According to harmonic transition-state theory on RPBE//rev-vdW-DF2, the reaction Ru(CH2CHCH2)2(cod)* + O* → Ru(CH2CHCH2)(cod)* + CH2CHCH2O* on Ru(0001) (cod: 1,5-cyclooctadiene) (remark: only an estimate, as no saddle converged) has a log10 of the forward rate constant in s⁻¹ (200 °C, per site at unit coverages) of -3.6, a log10 of the forward rate constant in s⁻¹ (300 °C, per site at unit coverages) of -0.8, a log10 of the forward rate constant in s⁻¹ (400 °C, per site at unit coverages) of 1.2 and a log10 of the backward rate constant in s⁻¹ (300 °C, per site at unit coverages) of -6.4.

According to harmonic transition-state theory on rev-vdW-DF2, the reaction MoF* → Mo* + F* on Mo/N-terminated β-Mo2N(001) (remark: this method missed its lab check on barriers) has a log10 of the forward rate constant in s⁻¹ (200 °C) of 1.1, a log10 of the forward rate constant in s⁻¹ (300 °C) of 3.1, a log10 of the forward rate constant in s⁻¹ (400 °C) of 4.5 and a log10 of the backward rate constant in s⁻¹ (300 °C, per site at unit coverages) of 9.4.

According to harmonic transition-state theory on RPBE//rev-vdW-DF2, the reaction hfac* + CH3CH2OH* → Hhfac* + CH3CH2O* on Ir(111) (Hhfac: hexafluoroacetylacetone (enol), hfac: hexafluoroacetylacetonate) (remark: a lower minimum lies just before the saddle) has a log10 of the forward rate constant in s⁻¹ (200 °C, per site at unit coverages) of 9.9, a log10 of the forward rate constant in s⁻¹ (300 °C, per site at unit coverages) of 10.4 and a log10 of the forward rate constant in s⁻¹ (400 °C, per site at unit coverages) of 10.7.

According to harmonic transition-state theory on r2SCAN+rVV10//rev-vdW-DF2, CH3CH2CH2(a) → CH3CH2CH(a) + H(a) on the Mo(321) facet (remark: the same calculation in rev-vdW-DF2 missed its lab check on barriers) has a log10 of the forward rate constant in s⁻¹ (200 °C) of 6.6, a log10 of the forward rate constant in s⁻¹ (300 °C) of 7.7, a log10 of the forward rate constant in s⁻¹ (400 °C) of 8.4 and a log10 of the backward rate constant in s⁻¹ (300 °C, per site at unit coverages) of 5.1.

According to harmonic transition-state theory on optB88-vdW//rev-vdW-DF2, the reaction BHCl2* → BCl2* + H* on Rh(211) (remark: the same calculation in rev-vdW-DF2 missed its lab check on barriers) has a log10 of the forward rate constant in s⁻¹ (200 °C) of 12.2, a log10 of the forward rate constant in s⁻¹ (300 °C) of 12.4, a log10 of the forward rate constant in s⁻¹ (400 °C) of 12.6, a log10 of the backward rate constant in s⁻¹ (300 °C, per site at unit coverages) of 9.7 and a log10 of the reaction probability per collision from the gas (300 °C) of 0.0.

According to harmonic transition-state theory on rev-vdW-DF2, the reaction CCHCHCHC* → CCHCHCC* + H* on Al/Ni-terminated NiAl(110) (remark: this method missed its lab check on barriers; a much lower path may exist) has a log10 of the forward rate constant in s⁻¹ (200 °C) of -7.1, a log10 of the forward rate constant in s⁻¹ (300 °C) of -3.6, a log10 of the forward rate constant in s⁻¹ (400 °C) of -1.1 and a log10 of the backward rate constant in s⁻¹ (300 °C, per site at unit coverages) of 1.2.